Computed values

## alpha-Al2O3 in R-3c, C on O's site next to Y on Al's site, charge +1, spin 1/2, about C1 symmetry
PBEsol on HSE06 geometries results
remark: a lower, rearranged state exists
net spin on all the Al atoms: 0.07 electrons
net spin on all the C atoms: 0.65 electrons
net spin on all the O atoms: 0.24 electrons
net spin on all the Y atoms: 0.04 electrons

## 2H-aluminum nitride, substitutional beryllium impurity at the aluminum site (Be_Al), charge state 0, total spin 1/2, approximate point group C3v
PBEsol on HSE06 geometries results
net spin on all the Al atoms: 0.02 electrons
net spin on all the Be atoms: 0.01 electrons
net spin on all the N atoms: 0.97 electrons